Calculated properties

1. AsTi2 in #62: r²SCAN+SOC electronic DOS in a window of about ±0.4 eV centered on the Fermi energy 0.770 states/eV per atom
2. Br4CrLi in #10, 2D sheet, 3 layers: HISS electron band mass 0.94 m0